We ran r²SCAN on Bi replacing Te in Pb4S2SeTe in No. 2 (substitution level 1/4) and found that its ΔE_sub is 1.90 eV. We ran r²SCAN on S replacing P (site 2 of 6) in GaB2P3 in No. 8 (substitution level 1/12) and found that its ΔE_sub is 1.31 eV. When Se replacing Te in ZrOTe in No. 129 (substitution level 1/8) is calculated with HSE06+D3(BJ) (remark: doubtful: it includes the strain energy of another functional's geometry), the ΔE_sub is -0.73 eV. We ran r²SCAN on Br replacing P in tantalum phosphide (TaP) in No. 109 (substitution level 1/18) (remark: doubtful) and found that its ΔE_sub is 3.07 eV. When Cd substituting for In in MgCuInTe3 in Cm (1 in 6) is calculated with PBEsol, the ΔE_sub is 0.20 eV. When Zn replacing Cd (site 2 of 3) in Cd3PCl3 in No. 6 (substitution level 1/12) is calculated with AM05 (remark: doubtful: it includes the strain energy of another functional's geometry), the ΔE_sub is 0.05 eV. We ran PBEsol on Fe replacing Tc in intermetallic VTc in No. 221 (substitution level 1/16) and found that its ΔE_sub is 0.56 eV. When Te substituting for Si in beta-MoSi2 in P6222 (1 in 18) is calculated with r²SCAN, the ΔE_sub is 4.59 eV. We ran r²SCAN on Cd replacing In (site 2 of 2) in thallium indium iodide (TlIn4I5) in No. 12 (substitution level 1/12) and found that its ΔE_sub is 0.86 eV. When Se replacing S in BaMgS2O8 in No. 148 (substitution level 1/8) is calculated with HSE06, the ΔE_sub is 3.65 eV. We ran PET-MAD-S 1.6 (machine-learned potential) on Te replacing As (site 2 of 2) in In8N3As5 in No. 119 (substitution level 1/10) and found that its ΔE_sub is -0.01 eV. When Li replacing Ga in intermetallic Zr5Co2Ga in No. 140 (substitution level 1/4) is calculated with PBEsol, the ΔE_sub is 2.20 eV. When Cl replacing Se in wurtzite MgSe (substitution level 1/18) is calculated with WC (remark: doubtful: it includes the strain energy of another functional's geometry), the ΔE_sub is 1.02 eV. We ran PBEsol on Au replacing Pd (12-fold site) in intermetallic LaPd8Cu4 in No. 12 (substitution level 1/16) and found that its ΔE_sub is -0.19 eV. When Si replacing O in lithium oxide (Li2O) in No. 225 (substitution level 1/16) is calculated with SCAN (remark: doubtful: it includes the strain energy of another functional's geometry), the ΔE_sub is 11.33 eV. We ran SOGGA on Te replacing I in RaBiO2I in No. 63 (substitution level 1/8) (remark: doubtful: it includes the strain energy of another functional's geometry) and found that its ΔE_sub is 2.57 eV. When Bi substituting for Te (site 2 of 2) in Ge8SSe5Te2 in Pm (1 in 4) is calculated with SevenNet-0 (machine-learned potential) (remark: doubtful: it includes the strain energy of another functional's geometry), the ΔE_sub is 0.86 eV. When I replacing Se (site 2 of 4) in In5Ga3Te4Se4 in No. 156 (substitution level 1/12) is calculated with SG4 (remark: doubtful: it includes the strain energy of another functional's geometry), the ΔE_sub is 0.74 eV. We ran HSE06 on Te replacing S in Cu3AsS4 in No. 215 (substitution level 1/16) (remark: doubtful: it includes the strain energy of another functional's geometry) and found that its ΔE_sub is 0.74 eV. We ran mBEEF on In replacing Pb in zirconium lead antimonide (Zr5Pb3Sb) in No. 193 (substitution level 1/12) (remark: doubtful: it includes the strain energy of another functional's geometry) and found that its ΔE_sub is 0.10 eV. We ran HSE06 on Ir replacing Pd in barium palladium phosphide (Ba4PdP2) in No. 122 (substitution level 1/4) (remark: doubtful: it includes the strain energy of another functional's geometry) and found that its ΔE_sub is 2.44 eV. When Ni substituting for Cu (14-fold site) in Cu17In2 in R-3m (1 in 34) is calculated with HSE06 (remark: doubtful: this method may have relaxed the cell to another structure than the given one), the ΔE_sub is 0.07 eV. We ran r²SCAN on Ge replacing Sb (site 2 of 4) in Sb4SeTe5 in No. 160 (substitution level 1/16) (remark: doubtful: it includes the strain energy of another functional's geometry) and found that its ΔE_sub is 0.39 eV. When Mn replacing Mo in intermetallic TaMo2 in No. 139 (substitution level 1/18) is calculated with PET-OMat-S (machine-learned potential), the ΔE_sub is 0.47 eV.